Computed values

lutetium ruthenium carbide LuRu3C (Cmmm, No. 65), neutral C self-interstitial, biaxially strained by +2.4% in the (110) plane (ordered-cell indices), supercell of 30 atoms, chemical potentials of the pure elements; GGA-PBEsol; energy of formation 0.07 eV
AuCu3-type lanthanum tristannide(111) slab, 8.2 Å thick layer; SevenNet-l3i5 (machine-learned potential); γ_surf 0.35 J/m^2
dhcp aluminium(0001) slab, 16.5 Å thick layer; EAM (force field); γ_surf 0.61 J/m^2; vs expt.: Al (Fm-3m): mean surface energy = 1.1 J/m² (300 K, approximate)
gallium indium nitride GaInN2 (R-3m, No. 166), (11-20) surface plane, 6.3 Å thick layer; PBE+D3(BJ) (remark: doubtful: it includes the strain energy of another functional's geometry); γ_surf 1.74 J/m^2
HfZrO4 (hafnium zirconate) (P-4m2, No. 115), neutral O vacancy (next to 2 Hf), cell size N_atoms = 24; PBE0@PBE; calculated largest gap near E_F 3.662 eV; calculated energy gap between occupied and unoccupied states 2.896 eV
InGaAsSb(11-20) slab (R3m, No. 160), 6.4 Å thick layer; DFT-LDA; E_vac − E_VBM 4.99 eV
InGaSe2 (P-3m1), sheet, 1 layer; PBE+D3(BJ); hole effective mass m_h* harmonically averaged over directions 3.340 m0
cobalt platinum nickel silicide Co2PtNiSi4 (Pm, No. 6), Al atom occupying a Si lattice site (site 1 of 4), Al doping level: 6.25%; r²SCAN; electronic DOS in a window of about ±0.4 eV centered on the Fermi energy 0.247 states/eV per atom